Simulation summary

VASP (PBEsol, Makov-Payne) run on Al–vacancy pair in polar HfO₂ (four-coordinated vacancy site, Δμ(O) = −1 eV) finished: relaxation energy (1st e⁻) = 1.13 eV, effective correlation energy U = 0.148 eV